At the LDA level, scandium(II) oxide in R3̄m, rhombohedral (remark: doubtful: it includes the strain energy of another functional's geometry) shows a formation energy from the elements of -3.30 eV atom⁻¹.
According to PBEsol, Cd₃PbSnSe₂Te₃ in C2, monoclinic has a formation energy from the elements of -0.35 eV atom⁻¹.
At the HSE06 level, CuInSbS4 in Imma shows a formation energy from the elements of -0.38 eV atom⁻¹.
At the AM05 level, NiAu₄ in I4/m, tetragonal (remark: doubtful: it includes the strain energy of another functional's geometry) shows a formation energy from the elements of 0.09 eV atom⁻¹.
At the SevenNet-0 (machine-learned potential) level, Cd₄AlGa₃Bi₄Te₄ in R3m, rhombohedral shows a formation energy from the elements of -0.22 eV atom⁻¹.
According to SOGGA, In₃GaP₂Sb₂ in P3m1, trigonal has a formation energy from the elements of -0.06 eV atom⁻¹.
According to HSE06, Sc₃Si₅ in P6̄2m, hexagonal (remark: doubtful: it includes the strain energy of another functional's geometry) has a formation energy from the elements of -0.64 eV atom⁻¹. Experimentally, Sc3Si5 (AlB2 type, P6/mmm) has a formation enthalpy of -569 kJ/mol (298 K).
According to r²SCAN, Y₃C₂ in P3̄m1, trigonal has a formation energy from the elements of -0.49 eV atom⁻¹.